## MnNbAs2 (P-3m1), +2% equibiaxial strain in (0001), other strain components zero
r2SCAN meta-GGA results
calculated E_gap: 0.0 eV

## lithium osmate (R-3c), under biaxial strain of +1.5% in the (10-10) plane
DFT (PBE) results
calculated E_gap: 0.0 eV

## Bi2Os2O7 pyrochlore
HSE06 hybrid DFT results
calculated E_gap: 0.0 eV

## ZrSi2O6 (C222)
DFT (PBEsol) results
calculated E_gap: 5.0 eV

## BO2N, 2D form, in-plane uniaxial ε = +0.5%, ⊥ shortest lattice translation
GLLB-SC results
calculated E_gap: 1.8 eV

## HfSnO4 (P21212)
DFT (PBEsol) results
calculated E_gap: 3.0 eV

## cubic BaTiO3 (Pm-3m)
PBEsol0 results
calculated E_gap: 3.8 eV
lab value: band gap = 3.41 eV (thermal gap from high-temperature equilibrium conductivity (above 600 C), conductivity minimum vs PO2)

## SiGe (P-6m2), under biaxial strain of +2.4% in the (10-10) plane
vdW-DF-cx results
calculated E_gap: 0.0 eV
lab value: Si0.5Ge0.5 (alloy, amorphous): optical gap = 1.43 eV (film, hydrogenated a-Si,Ge:H, about 50 at.% Ge, magnetron sputtered, Tauc plot)

## Ga3NPAs (Cm), under biaxial strain of +0.5% in the (001) plane
DFT (PBE) results
calculated E_gap: 0.0 eV

## GeTaCSn (P3m1), at 6 GPa
DFT (PBEsol) results
calculated E_gap: 0.0 eV

## LaBiAl2O6 (P42/mcm)
r2SCAN meta-GGA results
calculated E_gap: 3.4 eV

## Ge3SiO8 (R-3)
GW (G0W0 from PBE) results
calculated E_gap: 3.4 eV